Computed values

amorphous SiO2 surface bearing 4.1 OH groups per nm², reaction O-H* + Ru(PhEt)(Et-chd) → O-Ru(PhEt)(Et-chd·H)* (Ru(PhEt)(Et-chd) = (1-ethyl-1,4-cyclohexadiene)(ethylbenzene)ruthenium) at a full inhibitor layer of (dimethylamino)trimethylsilane (bound by SiMe3(NMe2) + H* → SiC3H9* + C2H7N; 2.8 per nm²), less one molecule per cell,, cell footprint 1.45 nm², gas pressure set to 10 Pa by transition-state theory on HSE06-D3(BJ)//r2SCAN+rVV10 (remark: not checked against measurements; an unconfirmed saddle; one patch of a glass that a learned potential made; the slab has a lower form; with estimated vibrations) → Arrhenius activation energy referenced to the adsorbed state at 250 °C 1.20 eV, base-10 logarithm of the unimolecular rate constant from the adsorbed state in s⁻¹ at 250 °C 1.5, log10 of the rate constant of the reverse reaction in s⁻¹ at 250 °C 11.9, log10 of the forward turnover frequency in s⁻¹ at 250 °C, neglecting the reverse reaction -5.6
clean tungsten (110) surface, reaction [CH3O3S]* + Mo(CO)6 → [CH3O3S]Mo(CO)5* + CO at a full inhibitor layer of methanesulfonic acid (bound by MeSO3H → CH3SO3* + ½ H2; 6.1 per nm²), cell footprint 1.48 nm², gas pressure set to 10 Pa by transition-state theory on optB88-vdW//r2SCAN+rVV10 (remark: not checked against measurements; with estimated vibrations) → Arrhenius activation energy referenced to the adsorbed state at 250 °C 1.11 eV, base-10 logarithm of the unimolecular rate constant from the adsorbed state in s⁻¹ at 250 °C -0.7, log10 of the rate constant of the reverse reaction in s⁻¹ at 250 °C 8.5, log10 of the reaction probability per impingement at T = 250 °C -13.7
amorphous Si3N4 with 4.3 NH2 and 4.3 NH per nm², reaction [C2H3O2]* + Mo(CO)6 → [C2H3O2]Mo(CO)5* + CO at a full inhibitor layer of acetic acid (bound by AcOH + NH2* → C2H3O2* + NH3; 4.3 per nm²), less one molecule per cell,, 1.16 nm² cell, gas at 10 Pa by transition-state theory on rev-vdW-DF2//r2SCAN+rVV10 (remark: not checked against measurements; its edge-sharing tetrahedra may be unusually reactive; one patch of a glass that a learned potential made; the slab has a lower form; with estimated vibrations) → Arrhenius activation energy referenced to the adsorbed state at 250 °C 1.16 eV, base-10 logarithm of the unimolecular rate constant from the adsorbed state in s⁻¹ at 250 °C 1.7, log10 of the rate constant of the reverse reaction in s⁻¹ at 250 °C 7.5, log10 of the reaction probability per impingement at T = 250 °C -11.4